Simulation summary

Crystal	System	Method	Remark	Result
isolated neutral Ga–Sn atom pair	lowest electronic state found, classical scattering by the repulsive part of the potential, by centre-of-mass energy	scalar-relativistic LDA	not checked against measurements	transport cross-section σtr at E = 100 eV 4.42 Å²; transport cross-section σtr at E = 300 eV 2.87 Å²; transport cross-section σtr at E = 1000 eV 1.59 Å²; transport cross-section σtr at E = 3000 eV 0.837 Å²
isolated neutral Se–Nb atom pair	lowest electronic state found, classical scattering by the repulsive part of the potential, by centre-of-mass energy	scalar-relativistic LDA	not checked against measurements	transport cross-section σtr at E = 100 eV 4.55 Å²; transport cross-section σtr at E = 300 eV 2.84 Å²; transport cross-section σtr at E = 1000 eV 1.51 Å²; transport cross-section σtr at E = 3000 eV 0.807 Å²
isolated neutral Mn–Zr atom pair	lowest electronic state found, classical scattering by the repulsive part of the potential, by centre-of-mass energy	scalar-relativistic CCSD(T)	not checked against measurements; less sure, as one determinant describes the pair poorly	transport cross-section σtr at E = 100 eV 3.55 Å²; transport cross-section σtr at E = 300 eV 2.33 Å²; transport cross-section σtr at E = 1000 eV 1.34 Å²; transport cross-section σtr at E = 3000 eV 0.686 Å²
isolated neutral Mo–Hf atom pair	lowest electronic state found, classical scattering by the repulsive part of the potential, by centre-of-mass energy	scalar-relativistic LDA	not checked against measurements	transport cross-section σtr at E = 100 eV 4.57 Å²; transport cross-section σtr at E = 300 eV 3.12 Å²; transport cross-section σtr at E = 1000 eV 1.86 Å²; transport cross-section σtr at E = 3000 eV 1.05 Å²
isolated neutral Li–In atom pair	lowest electronic state found, classical scattering by the repulsive part of the potential, by centre-of-mass energy	scalar-relativistic Hartree-Fock	not checked against measurements	transport cross-section σtr at E = 100 eV 2.19 Å²; transport cross-section σtr at E = 300 eV 1.13 Å²; transport cross-section σtr at E = 1000 eV 0.473 Å²; transport cross-section σtr at E = 3000 eV 0.190 Å²
isolated neutral As–Au atom pair	lowest electronic state found, classical scattering by the repulsive part of the potential, by centre-of-mass energy	scalar-relativistic PBE0	not checked against measurements	transport cross-section σtr at E = 100 eV 4.79 Å²; transport cross-section σtr at E = 300 eV 3.17 Å²; transport cross-section σtr at E = 1000 eV 1.79 Å²; transport cross-section σtr at E = 3000 eV 0.994 Å²
isolated neutral Cr–Ge atom pair	lowest electronic state found, classical scattering by the repulsive part of the potential, by centre-of-mass energy	scalar-relativistic CCSD(T)	not checked against measurements	transport cross-section σtr at E = 100 eV 3.68 Å²; transport cross-section σtr at E = 300 eV 2.24 Å²; transport cross-section σtr at E = 1000 eV 1.14 Å²; transport cross-section σtr at E = 3000 eV 0.580 Å²
isolated neutral B–Ar atom pair	lowest electronic state found, classical scattering by the repulsive part of the potential, by centre-of-mass energy	scalar-relativistic MP2	not checked against measurements	transport cross-section σtr at E = 100 eV 2.07 Å²; transport cross-section σtr at E = 300 eV 1.02 Å²; transport cross-section σtr at E = 1000 eV 0.393 Å²; transport cross-section σtr at E = 3000 eV 0.144 Å²
isolated neutral Rh–Pb atom pair	lowest electronic state found, classical scattering by the repulsive part of the potential, by centre-of-mass energy	scalar-relativistic MP2	not checked against measurements; far from CCSD(T), as second order isn't enough	transport cross-section σtr at E = 100 eV 5.68 Å²; transport cross-section σtr at E = 300 eV 3.74 Å²
isolated neutral Xe–W atom pair	lowest electronic state found, classical scattering by the repulsive part of the potential, by centre-of-mass energy	scalar-relativistic PBE0	not checked against measurements	transport cross-section σtr at E = 100 eV 5.99 Å²; transport cross-section σtr at E = 300 eV 3.82 Å²; transport cross-section σtr at E = 1000 eV 2.16 Å²; transport cross-section σtr at E = 3000 eV 1.21 Å²
isolated neutral S–Mn atom pair	lowest electronic state found, classical scattering by the repulsive part of the potential, by centre-of-mass energy	scalar-relativistic ωB97M-V	not checked against measurements	transport cross-section σtr at E = 100 eV 3.01 Å²; transport cross-section σtr at E = 300 eV 1.81 Å²; transport cross-section σtr at E = 1000 eV 0.899 Å²; transport cross-section σtr at E = 3000 eV 0.413 Å²
isolated neutral Hf–Au atom pair	lowest electronic state found, classical scattering by the repulsive part of the potential, by centre-of-mass energy	scalar-relativistic MP2	not checked against measurements; less sure, as one determinant describes the pair poorly	transport cross-section σtr at E = 100 eV 5.35 Å²; transport cross-section σtr at E = 300 eV 3.60 Å²
an isolated pair of neutral K and Ru atoms	lowest electronic state found, classical scattering by the repulsive part of the potential, by centre-of-mass energy	scalar-relativistic ωB97M-V	not checked against measurements	transport cross-section σtr at E = 100 eV 3.88 Å²; transport cross-section σtr at E = 300 eV 2.40 Å²; transport cross-section σtr at E = 1000 eV 1.30 Å²; transport cross-section σtr at E = 3000 eV 0.638 Å²
isolated neutral F–As atom pair	lowest electronic state found, classical scattering by the repulsive part of the potential, by centre-of-mass energy	scalar-relativistic MP2	not checked against measurements	transport cross-section σtr at E = 100 eV 2.55 Å²; transport cross-section σtr at E = 300 eV 1.55 Å²; transport cross-section σtr at E = 1000 eV 0.734 Å²
isolated neutral Ne–Mn atom pair	lowest electronic state found, classical scattering by the repulsive part of the potential, by centre-of-mass energy	scalar-relativistic ωB97M-V	not checked against measurements	transport cross-section σtr at E = 100 eV 2.59 Å²; transport cross-section σtr at E = 300 eV 1.38 Å²; transport cross-section σtr at E = 1000 eV 0.657 Å²; transport cross-section σtr at E = 3000 eV 0.296 Å²
isolated neutral N–Br atom pair	lowest electronic state found, classical scattering by the repulsive part of the potential, by centre-of-mass energy	scalar-relativistic CCSD(T)	not checked against measurements; less sure, as one determinant describes the pair poorly	transport cross-section σtr at E = 1000 eV 0.669 Å²; transport cross-section σtr at E = 3000 eV 0.292 Å²